{"formula": "tetragonal TiNi12Zn3", "sg": "P4/mmm", "xc": "DFT-r2SCAN", "volume magnetization μ_0M [T]": 0.29, "electron spin polarisation at ε_F [%]": -65}
{"formula": "cubic Fr2NaPuI6", "sg": "Fm-3m", "xc": "r²SCAN+U", "volume magnetization μ_0M [T]": 0.12}
{"formula": "hexagonal Zr3CoAl3Si2", "sg": "P-62m", "xc": "DFT-r2SCAN", "volume magnetization μ_0M [T]": 0.12, "electron spin polarisation at ε_F [%]": -1}
{"formula": "tetragonal ZrRh4Sn3", "sg": "I4/mmm", "xc": "DFT-r2SCAN", "volume magnetization μ_0M [T]": 0.078, "electron spin polarisation at ε_F [%]": -4}
{"formula": "NaPuMoO4(SeO4)", "sg": "I-4", "xc": "r²SCAN+U", "volume magnetization μ_0M [T]": 0.37}
{"formula": "orthorhombic V8Ga", "sg": "Fmmm", "xc": "DFT-r2SCAN", "volume magnetization μ_0M [T]": 0.14, "electron spin polarisation at ε_F [%]": -12}
{"formula": "EuAlH5", "sg": "P212121", "xc": "DFT-r2SCAN", "volume magnetization μ_0M [T]": 1.17}
{"formula": "orthorhombic K2EuBr4", "sg": "Pbam", "xc": "r²SCAN+rVV10", "volume magnetization μ_0M [T]": 0.33}
{"formula": "monoclinic CsU2S4", "sg": "P2/m", "xc": "r²SCAN+rVV10", "volume magnetization μ_0M [T]": 0.25, "electron spin polarisation at ε_F [%]": 100}
{"formula": "MgInUCl6", "sg": "P-31c", "xc": "r²SCAN+U", "volume magnetization μ_0M [T]": 0.12}
{"formula": "rhombohedral Co2MnFe3(PO4)6", "sg": "R3", "xc": "r²SCAN+U", "volume magnetization μ_0M [T]": 0.14}
{"formula": "Y5In2Bi", "sg": "I4/mcm", "xc": "DFT-r2SCAN", "volume magnetization μ_0M [T]": 0.11, "electron spin polarisation at ε_F [%]": 70}
{"formula": "orthorhombic Eu2Ir2GeC", "sg": "Immm", "xc": "DFT-r2SCAN", "volume magnetization μ_0M [T]": 1.31, "electron spin polarisation at ε_F [%]": 70}
{"formula": "triclinic Fe10OF19", "sg": "P1", "xc": "r²SCAN+U", "volume magnetization μ_0M [T]": 0.032}
{"formula": "NaCoInF6", "sg": "P-31c", "xc": "r²SCAN+U", "volume magnetization μ_0M [T]": 0.29}
{"formula": "Ag2FeF6", "sg": "C2/m", "xc": "r²SCAN+U", "volume magnetization μ_0M [T]": 0.38, "electron spin polarisation at ε_F [%]": 100}
{"formula": "trigonal VMo2Te4Se2", "sg": "P3m1", "xc": "r²SCAN+rVV10", "volume magnetization μ_0M [T]": 0.055, "electron spin polarisation at ε_F [%]": 42}
{"formula": "Ca8Rh", "sg": "Fm-3m", "xc": "DFT-r2SCAN", "volume magnetization μ_0M [T]": 0.039, "electron spin polarisation at ε_F [%]": 16}
{"formula": "orthorhombic RbPb2PuCl8", "sg": "Pmmm", "xc": "r²SCAN+rVV10", "volume magnetization μ_0M [T]": 0.17}
{"formula": "Cs2Pd2NpSe4", "sg": "C2/m", "xc": "r²SCAN+rVV10", "volume magnetization μ_0M [T]": 0.13, "electron spin polarisation at ε_F [%]": 5}
{"formula": "monoclinic Ba7CuFe6F34", "sg": "C2/m", "xc": "r²SCAN+U", "volume magnetization μ_0M [T]": 0.14}
{"formula": "monoclinic K3BaAc2O6", "sg": "C2/m", "xc": "DFT-r2SCAN", "volume magnetization μ_0M [T]": 0.048, "electron spin polarisation at ε_F [%]": -100}
{"formula": "NiPS", "sg": "P213", "xc": "DFT-r2SCAN", "volume magnetization μ_0M [T]": 0.15, "electron spin polarisation at ε_F [%]": -45}
{"formula": "monoclinic Sc5HfC4", "sg": "C2/m", "xc": "DFT-r2SCAN", "volume magnetization μ_0M [T]": 0.081, "electron spin polarisation at ε_F [%]": -33}
{"formula": "TlCuF4", "sg": "I4/mcm", "xc": "DFT-r2SCAN", "volume magnetization μ_0M [T]": 0.087, "electron spin polarisation at ε_F [%]": -22}
{"formula": "NiPd", "sg": "R-3m", "xc": "DFT-r2SCAN", "volume magnetization μ_0M [T]": 0.52, "electron spin polarisation at ε_F [%]": -45}
{"formula": "A15 Ti3Ir", "sg": "Pm-3n", "xc": "DFT-r2SCAN", "volume magnetization μ_0M [T]": 0.066, "electron spin polarisation at ε_F [%]": -1}
{"formula": "rhombohedral Y3Ni8Cu", "sg": "R3m", "xc": "DFT-r2SCAN", "volume magnetization μ_0M [T]": 0.060, "electron spin polarisation at ε_F [%]": -28}
{"formula": "tetragonal BaRhPF", "sg": "P4/nmm", "xc": "DFT-r2SCAN", "volume magnetization μ_0M [T]": 0.056, "electron spin polarisation at ε_F [%]": 25}
{"formula": "monoclinic CsPuCl4", "sg": "P21/c", "xc": "r²SCAN+rVV10", "volume magnetization μ_0M [T]": 0.29}
{"formula": "tetragonal Ti3CoIr2", "sg": "P4/mmm", "xc": "DFT-r2SCAN", "volume magnetization μ_0M [T]": 0.11, "electron spin polarisation at ε_F [%]": -2}
{"formula": "monoclinic RbHgPuTe3", "sg": "P21/m", "xc": "r²SCAN+rVV10", "volume magnetization μ_0M [T]": 0.26}